With PBEsol, we obtain for TiTa2Mo [No. 71] a formation energy from the elements of -0.07 eV atom⁻¹.

With PBEsol, we obtain for TaNiGa [No. 189] a formation energy from the elements of -0.36 eV atom⁻¹.

With r2SCAN, we obtain for AgBiF4 [No. 31] (remark: doubtful: it includes the strain energy of another functional's geometry) a formation energy from the elements of -2.16 eV atom⁻¹.

Calculations on Sr2MnReO6 [No. 225] with PBEsol (remark: doubtful) yield a formation energy from the elements of -2.26 eV atom⁻¹.